DFT results

When Au3GaBi2 [P3m1] is calculated with DFT-r2SCAN, the crystallographic density D_x is 12.33 g/cm^3, the formation energy ΔE_cp relative to the most competing phases is 84 meV atom⁻¹, the crystal binding energy relative to isolated atoms is 2.94 eV per atom and the N(E_F) is 0.41 per eV per atom.

We ran DFT-r2SCAN on ThOsBN [P4/nmm] and found that its crystallographic density D_x is 13.33 g/cm^3, its formation energy ΔE_cp relative to the most competing phases is 47 meV atom⁻¹, its crystal binding energy relative to isolated atoms is 7.26 eV per atom and its N(E_F) is 0.26 per eV per atom.

When LaLuO3 [Pnma] is calculated with DFT-r2SCAN, the crystallographic density D_x is 8.21 g/cm^3, the formation energy ΔE_cp relative to the most competing phases is -12 meV atom⁻¹ and the crystal binding energy relative to isolated atoms is 7.14 eV per atom.

We ran DFT-r2SCAN on Zr2SeS2 [C2/m] and found that its crystallographic density D_x is 5.03 g/cm^3, its formation energy ΔE_cp relative to the most competing phases is 11 meV atom⁻¹, its crystal binding energy relative to isolated atoms is 5.73 eV per atom and its N(E_F) is 0.47 per eV per atom.

When Ra3B2Se6 [R-3c] is calculated with r²SCAN+rVV10, the crystallographic density D_x is 5.62 g/cm^3, the formation energy ΔE_cp relative to the most competing phases is 42 meV atom⁻¹ and the crystal binding energy relative to isolated atoms is 4.43 eV per atom.

When Th3GeC [Cmcm] is calculated with DFT-r2SCAN, the crystallographic density D_x is 10.60 g/cm^3, the formation energy ΔE_cp relative to the most competing phases is 11 meV atom⁻¹, the crystal binding energy relative to isolated atoms is 6.42 eV per atom and the N(E_F) is 0.64 per eV per atom.

We ran DFT-r2SCAN on BaCdO2 [Pnma] and found that its crystallographic density D_x is 6.91 g/cm^3, its formation energy ΔE_cp relative to the most competing phases is -22 meV atom⁻¹ and its crystal binding energy relative to isolated atoms is 4.25 eV per atom.

When CaMg2GaN3 [R3m] is calculated with DFT-r2SCAN, the crystallographic density D_x is 3.78 g/cm^3 and the crystal binding energy relative to isolated atoms is 4.09 eV per atom.

We ran DFT-r2SCAN on Ba2HfZrO6 [Fm-3m] and found that its crystallographic density D_x is 7.22 g/cm^3, its formation energy ΔE_cp relative to the most competing phases is 0 meV atom⁻¹ and its crystal binding energy relative to isolated atoms is 6.94 eV per atom.

We ran DFT-r2SCAN on LaNiPbH2 [P63/mmc] and found that its crystallographic density D_x is 8.81 g/cm^3, its formation energy ΔE_cp relative to the most competing phases is -10 meV atom⁻¹, its crystal binding energy relative to isolated atoms is 3.75 eV per atom and its N(E_F) is 0.31 per eV per atom.

When cubic ThTaN3 is calculated with DFT-r2SCAN, the crystallographic density D_x is 11.42 g/cm^3, the formation energy ΔE_cp relative to the most competing phases is 227 meV atom⁻¹ and the crystal binding energy relative to isolated atoms is 7.14 eV per atom.

When Mo3Al2Si4 [C222] is calculated with DFT-r2SCAN, the crystallographic density D_x is 6.03 g/cm^3, the formation energy ΔE_cp relative to the most competing phases is 5 meV atom⁻¹, the crystal binding energy relative to isolated atoms is 5.18 eV per atom and the N(E_F) is 0.46 per eV per atom.

We ran DFT-r2SCAN on Ca3Hg2 [P4/mbm] and found that its crystallographic density D_x is 5.74 g/cm^3, its formation energy ΔE_cp relative to the most competing phases is -1 meV atom⁻¹, its crystal binding energy relative to isolated atoms is 1.95 eV per atom and its N(E_F) is 0.73 per eV per atom.

When Ag2BeTe2 [P-4m2] is calculated with DFT-r2SCAN, the crystallographic density D_x is 6.73 g/cm^3, the formation energy ΔE_cp relative to the most competing phases is 146 meV atom⁻¹ and the crystal binding energy relative to isolated atoms is 2.91 eV per atom.

When NaLiWO4 [Pnma] is calculated with DFT-r2SCAN, the crystallographic density D_x is 5.84 g/cm^3 and the crystal binding energy relative to isolated atoms is 5.40 eV per atom.

When Y3Ir [Pnma] is calculated with DFT-r2SCAN, the crystallographic density D_x is 7.01 g/cm^3, the formation energy ΔE_cp relative to the most competing phases is 2 meV atom⁻¹, the crystal binding energy relative to isolated atoms is 5.47 eV per atom and the N(E_F) is 0.97 per eV per atom.

We ran r²SCAN+rVV10 on RbRu2P2 [I4/mmm] and found that its crystallographic density D_x is 5.54 g/cm^3, its formation energy ΔE_cp relative to the most competing phases is -76 meV atom⁻¹, its crystal binding energy relative to isolated atoms is 4.97 eV per atom and its N(E_F) is 0.45 per eV per atom.

When PbPoF6 [Fm-3m] is calculated with r²SCAN+rVV10, the crystallographic density D_x is 4.60 g/cm^3 and the crystal binding energy relative to isolated atoms is 3.73 eV per atom.

We ran DFT-r2SCAN on Ca2MgAsN [Ima2] and found that its crystallographic density D_x is 3.36 g/cm^3, its formation energy ΔE_cp relative to the most competing phases is 33 meV atom⁻¹ and its crystal binding energy relative to isolated atoms is 3.87 eV per atom.

We ran vdW-DF-cx on Nb3Te2 [I4/mmm] and found that its crystallographic density D_x is 8.07 g/cm^3 and its N(E_F) is 0.50 per eV per atom.

When NbMoSi4 [F222] is calculated with DFT-PBEsol, the crystallographic density D_x is 6.01 g/cm^3 and the N(E_F) is 0.50 per eV per atom.

We ran DFT-r2SCAN on Zr2AlN MAX phase and found that its crystallographic density D_x is 5.66 g/cm^3, its formation energy ΔE_cp relative to the most competing phases is 53 meV atom⁻¹, its crystal binding energy relative to isolated atoms is 6.14 eV per atom and its N(E_F) is 0.37 per eV per atom.

When Ba2Al2I [P63/mmc] is calculated with r²SCAN+rVV10, the crystallographic density D_x is 4.20 g/cm^3, the formation energy ΔE_cp relative to the most competing phases is -62 meV atom⁻¹, the crystal binding energy relative to isolated atoms is 3.58 eV per atom and the N(E_F) is 0.46 per eV per atom.

We ran DFT-PBEsol on ScIrH3 [Cmcm] and found that its crystallographic density D_x is 9.26 g/cm^3 and its N(E_F) is 0.12 per eV per atom.